Task: estimate the r²SCAN+rVV10 result for NaCHN4·H2O (space group Pmma).
Answer: average atomic basin volume of sodium from Bader analysis 8.5 Å^3, average atomic basin volume of carbon from Bader analysis 7.8 Å^3, average atomic basin volume of oxygen from Bader analysis 20.2 Å^3, average atomic basin volume of nitrogen from Bader analysis 13.6 Å^3 and average atomic basin volume of hydrogen from Bader analysis 3.1 Å^3

Q: What does r²SCAN+rVV10 give for La4BCl4 (space group C2/m)?
A: The average atomic basin volume of lanthanum from Bader analysis is 24.4 Å^3, the average atomic basin volume of boron from Bader analysis is 24.1 Å^3 and the average atomic basin volume of chlorine from Bader analysis is 29.6 Å^3.

Q: What does r²SCAN+U give for Sr2Ca2Mn3TiO12 (space group Pm)?
A: The average atomic basin volume of strontium from Bader analysis is 14.4 Å^3, the average atomic basin volume of calcium from Bader analysis is 11.3 Å^3, the average atomic basin volume of manganese from Bader analysis is 6.6 Å^3, the average atomic basin volume of titanium from Bader analysis is 6.6 Å^3 and the average atomic basin volume of oxygen from Bader analysis is 11.7 Å^3.

Q: What does r²SCAN give for GaIn2La3 (space group P-3m1)?
A: The average atomic basin volume of lanthanum from Bader analysis is 25.9 Å^3, the average atomic basin volume of indium from Bader analysis is 34.1 Å^3 and the average atomic basin volume of gallium from Bader analysis is 31.7 Å^3.

Q: What does r²SCAN give for Au6GeSn12 (space group R-3)?
A: The average atomic basin volume of gold from Bader analysis is 27.4 Å^3, the average atomic basin volume of tin from Bader analysis is 26.0 Å^3 and the average atomic basin volume of germanium from Bader analysis is 24.8 Å^3.

Task: estimate the r²SCAN result for Al2Ni2Pd (space group P4/mbm).
Answer: average atomic basin volume of nickel from Bader analysis 16.9 Å^3, average atomic basin volume of palladium from Bader analysis 17.6 Å^3 and average atomic basin volume of aluminum from Bader analysis 5.8 Å^3

Task: estimate the r²SCAN result for FePdCu (space group P21/m).
Answer: average atomic basin volume of iron from Bader analysis 11.1 Å^3, average atomic basin volume of palladium from Bader analysis 16.1 Å^3 and average atomic basin volume of copper from Bader analysis 11.8 Å^3

Task: estimate the r²SCAN+U result for Cu3Mo4O12 (space group R-3).
Answer: average atomic basin volume of copper from Bader analysis 9.5 Å^3, average atomic basin volume of molybdenum from Bader analysis 9.9 Å^3 and average atomic basin volume of oxygen from Bader analysis 11.7 Å^3

Q: What does r²SCAN give for Ni2Pt (space group C2/m)?
A: The average atomic basin volume of nickel from Bader analysis is 10.2 Å^3 and the average atomic basin volume of platinum from Bader analysis is 16.5 Å^3.

Q: What does r²SCAN+U give for Ba4Mo3O10 (space group C2/m)?
A: The average atomic basin volume of barium from Bader analysis is 22.1 Å^3, the average atomic basin volume of molybdenum from Bader analysis is 10.3 Å^3 and the average atomic basin volume of oxygen from Bader analysis is 12.8 Å^3.

Task: estimate the r²SCAN result for B2IrTi2 (space group P4/mbm).
Answer: average atomic basin volume of titanium from Bader analysis 8.5 Å^3, average atomic basin volume of iridium from Bader analysis 18.5 Å^3 and average atomic basin volume of boron from Bader analysis 9.9 Å^3

Q: What does r²SCAN give for InLa5 (space group Cmmm)?
A: The average atomic basin volume of lanthanum from Bader analysis is 32.9 Å^3 and the average atomic basin volume of indium from Bader analysis is 40.2 Å^3.

Q: What does r²SCAN give for Ge4Hf3Sc (space group Pm)?
A: The average atomic basin volume of scandium from Bader analysis is 11.3 Å^3, the average atomic basin volume of hafnium from Bader analysis is 15.5 Å^3 and the average atomic basin volume of germanium from Bader analysis is 22.2 Å^3.

Task: estimate the r²SCAN result for CaO7Ti2Zr (space group P-1).
Answer: average atomic basin volume of calcium from Bader analysis 11.3 Å^3, average atomic basin volume of zirconium from Bader analysis 10.1 Å^3, average atomic basin volume of titanium from Bader analysis 7.0 Å^3 and average atomic basin volume of oxygen from Bader analysis 13.1 Å^3

Task: estimate the r²SCAN result for MgPd5Pt6 (space group Immm).
Answer: average atomic basin volume of magnesium from Bader analysis 5.0 Å^3, average atomic basin volume of palladium from Bader analysis 14.5 Å^3 and average atomic basin volume of platinum from Bader analysis 17.3 Å^3

Task: estimate the r²SCAN result for S4SeZn5 (space group P3m1).
Answer: average atomic basin volume of zinc from Bader analysis 13.4 Å^3, average atomic basin volume of selenium from Bader analysis 29.1 Å^3 and average atomic basin volume of sulfur from Bader analysis 26.5 Å^3

Q: What does r²SCAN give for Hf4N8Sc3Ta (space group R-3m)?
A: The average atomic basin volume of scandium from Bader analysis is 8.7 Å^3, the average atomic basin volume of hafnium from Bader analysis is 10.8 Å^3, the average atomic basin volume of tantalum from Bader analysis is 12.1 Å^3 and the average atomic basin volume of nitrogen from Bader analysis is 12.5 Å^3.

Q: What does r²SCAN give for AgRhZn4 (space group C2/m)?
A: The average atomic basin volume of rhodium from Bader analysis is 17.3 Å^3, the average atomic basin volume of silver from Bader analysis is 17.4 Å^3 and the average atomic basin volume of zinc from Bader analysis is 12.7 Å^3.

Q: What does r²SCAN give for BaMg4Pd2 (space group P42/mnm)?
A: The average atomic basin volume of barium from Bader analysis is 27.7 Å^3, the average atomic basin volume of magnesium from Bader analysis is 9.5 Å^3 and the average atomic basin volume of palladium from Bader analysis is 46.9 Å^3.

Task: estimate the r²SCAN result for YZn6Zr2 (space group P6/mmm).
Answer: average atomic basin volume of yttrium from Bader analysis 15.4 Å^3, average atomic basin volume of zirconium from Bader analysis 16.4 Å^3 and average atomic basin volume of zinc from Bader analysis 18.7 Å^3

Task: estimate the r²SCAN result for Y8C4Bi (space group C2/m).
Answer: average atomic basin volume of yttrium from Bader analysis 19.1 Å^3, average atomic basin volume of carbon from Bader analysis 22.0 Å^3 and average atomic basin volume of bismuth from Bader analysis 50.9 Å^3

Task: estimate the r²SCAN result for In3MgSc4 (space group Pmma).
Answer: average atomic basin volume of scandium from Bader analysis 14.6 Å^3, average atomic basin volume of magnesium from Bader analysis 15.1 Å^3 and average atomic basin volume of indium from Bader analysis 35.1 Å^3

Q: What does r²SCAN give for Al3AuFe2 (space group P4/mmm)?
A: The average atomic basin volume of iron from Bader analysis is 18.5 Å^3, the average atomic basin volume of gold from Bader analysis is 22.9 Å^3 and the average atomic basin volume of aluminum from Bader analysis is 6.7 Å^3.

Q: What does r²SCAN give for CoMnSn4 (space group I422)?
A: The average atomic basin volume of manganese from Bader analysis is 13.3 Å^3, the average atomic basin volume of cobalt from Bader analysis is 14.5 Å^3 and the average atomic basin volume of tin from Bader analysis is 22.2 Å^3.

Q: What does r²SCAN+rVV10 give for Pu2Rb3Te6U (space group C2/m)?
A: The average atomic basin volume of rubidium from Bader analysis is 30.0 Å^3, the average atomic basin volume of uranium from Bader analysis is 24.6 Å^3, the average atomic basin volume of plutonium from Bader analysis is 23.9 Å^3 and the average atomic basin volume of tellurium from Bader analysis is 50.4 Å^3.

Q: What does r²SCAN give for A-site-ordered spinel Cr4CuInSe8?
A: The average atomic basin volume of copper from Bader analysis is 16.2 Å^3, the average atomic basin volume of indium from Bader analysis is 20.5 Å^3, the average atomic basin volume of chromium from Bader analysis is 10.8 Å^3 and the average atomic basin volume of selenium from Bader analysis is 27.6 Å^3.

Task: estimate the r²SCAN+rVV10 result for K2TlSnBr6 (space group P21/c).
Answer: average atomic basin volume of potassium from Bader analysis 22.5 Å^3, average atomic basin volume of thallium from Bader analysis 30.7 Å^3, average atomic basin volume of tin from Bader analysis 18.6 Å^3 and average atomic basin volume of bromine from Bader analysis 41.4 Å^3

Q: What does r²SCAN give for Au2Cs4Te (space group I-42d)?
A: The average atomic basin volume of cesium from Bader analysis is 40.8 Å^3, the average atomic basin volume of gold from Bader analysis is 51.4 Å^3 and the average atomic basin volume of tellurium from Bader analysis is 63.3 Å^3.

Task: estimate the r²SCAN+rVV10 result for BiCl4Tl (space group C2/c).
Answer: average atomic basin volume of thallium from Bader analysis 33.0 Å^3, average atomic basin volume of bismuth from Bader analysis 20.7 Å^3 and average atomic basin volume of chlorine from Bader analysis 32.7 Å^3

Task: estimate the r²SCAN result for BaCuS4U (space group P21/m).
Answer: average atomic basin volume of barium from Bader analysis 26.0 Å^3, average atomic basin volume of copper from Bader analysis 12.1 Å^3, average atomic basin volume of uranium from Bader analysis 19.2 Å^3 and average atomic basin volume of sulfur from Bader analysis 25.7 Å^3

Q: What does r²SCAN give for Nb9W (space group P21/m)?
A: The average atomic basin volume of niobium from Bader analysis is 17.4 Å^3 and the average atomic basin volume of tungsten from Bader analysis is 20.7 Å^3.

Q: What does r²SCAN give for Ca2GaIn6 (space group Cmmm)?
A: The average atomic basin volume of calcium from Bader analysis is 15.5 Å^3, the average atomic basin volume of indium from Bader analysis is 29.9 Å^3 and the average atomic basin volume of gallium from Bader analysis is 23.9 Å^3.